With SevenNet-l3i5 (machine-learned potential), we obtain for F substituting for N in TiZrN2 (space group R-3m) (1 in 14) a substitution energy of -0.37 eV. With PBEsol, we obtain for the point defect Hg(Al) (site 1 of 2) in trigonal Al₂Ga₃InN₆ (space group P3m1, No. 156) (site fraction 1/6) a substitution energy of 6.08 eV. Calculations on the point defect Be(Al) in tetragonal AlGa₃Sb₂As₂ (space group P4̄m2, No. 115) (site fraction 1/4) with PBE+D3 (remark: doubtful: it includes the strain energy of another functional's geometry) yield a substitution energy of 0.57 eV. Calculations on the point defect Al(Si) (4-fold site) in gamma-Si₃N₄ (site fraction 1/12) with vdW-DF (remark: doubtful: it includes the strain energy of another functional's geometry) yield a substitution energy of 0.71 eV.